Computed values

Si2CN4 in Aea2, +1.2% uniaxial strain along [100]
functional: r2SCAN+rVV10
strain energy per atom: 0.804 meV atom⁻¹
uniaxial stress (tension positive): 1.644 GPa

LaGa2Al2 in I4/mmm, no. 139
functional: GGA-PBEsol
computed VBM–CBM gap: 0.0 eV